Task: estimate the r2SCAN+rVV10 result for a Hf atom (bonded to 4 N, and to As of the surface) of intact adsorbed Hf(NMe2)4 on pristine GaAs(110) (θ = 0.74 nm⁻²).
Answer: d_min(Hf–N) 2.01 Å, d_max(Hf–N) 2.22 Å, Hf–As bond length to the surface 2.86 Å and height above the topmost non-hydrogen atom of the adsorbate-free surface 2.4 Å

Task: estimate the r2SCAN+rVV10 result for a Hf atom (bonded to 3 N, H and C, and to Ta of the surface) of intact adsorbed HfCp(NMe2)3 on clean (110) surface of tantalum (θ = 0.81 nm⁻²) (remark: partly dissociated, with a bond stretched by over 18%).
Answer: d_min(Hf–N) 2.09 Å, d_max(Hf–N) 2.19 Å, Hf–H bond length 2.11 Å, Hf–C bond length 2.50 Å, Hf–Ta bond length to the surface 3.01 Å and height above the topmost non-hydrogen atom of the adsorbate-free surface 2.6 Å

Q: What does r2SCAN+rVV10 give for a Hf atom (in C4H12HfN2; bonded to 2 N, and to 3 O of the surface) of the adsorbed product of the step O-H* + O-Hf(NMe2)3* → (O)2Hf(NMe2)2* + HNMe2 (earlier: Hf(NMe2)4 binds at O-H and loses NMe2 as HNMe2) on a-InGaZnO₄ (6.9 OH/nm²) (θ = 0.86 nm⁻²) (remark: one small patch, and a learned potential made the glass; the surface is metastable, as it has a lower form; the product may have lower forms)?
A: The d_min(Hf–N) is 2.02 Å, the d_max(Hf–N) is 2.75 Å, the minimum adsorbate–substrate bond length d(Hf–O) is 1.95 Å, the distance from Hf to the farthest surface O atom bonded to it is 2.03 Å and the height above the topmost non-hydrogen atom of the adsorbate-free surface is -0.6 Å.

Task: estimate the r2SCAN+rVV10 result for a Hf atom (in C8H25HfN4; bonded to 4 N, and to 2 O of the surface) of reacted Hf(NMe2)4 (split into C6H18HfN3 (on O) and C2H7N (with H from the slab, with no bond to the surface)) on (10-10)-oriented AlN whose outermost Al atoms each carry one OH and whose outermost N atoms each carry one H (θ = 1.08 nm⁻²) (remark: the surface is metastable, as it has a lower form; other products may be lower).
Answer: d_min(Hf–N) 2.07 Å, d_max(Hf–N) 2.61 Å, minimum adsorbate–substrate bond length d(Hf–O) 2.02 Å, distance from Hf to the farthest surface O atom bonded to it 2.39 Å and height above the topmost non-hydrogen atom of the adsorbate-free surface 1.7 Å